rearranged amorphous Si₃N₄ with NH₂ and NH groups, recoil ejection of N from the surface, kick along the outward normal to the N atom, which has 3 N-Si bonds to the surface and lies 2.80 Å below the highest atom, 1.16 nm² cell at 0 K, one trajectory after a recoil of 11.79 eV; r²SCAN molecular dynamics (remark: a learned potential made the glass); magnetic moment within the N's atomic spheres (at 74.35 fs) 1.91 μB
GaN(0001), with H on three in four of the top Ga atoms, recoil ejection of N from the surface, kick along the outward normal to the N atom, which has 4 N-Ga bonds to the surface and lies 2.31 Å below the highest atom, 1.05 nm² cell at 0 K, one trajectory after a recoil of 11.93 eV; r²SCAN molecular dynamics; magnetic moment within the N's atomic spheres (at 50.73 fs) 1.74 μB; magnetic moment within the N's atomic spheres (at 67.12 fs) 1.82 μB; magnetic moment within the N's atomic spheres (at 87.45 fs) 1.89 μB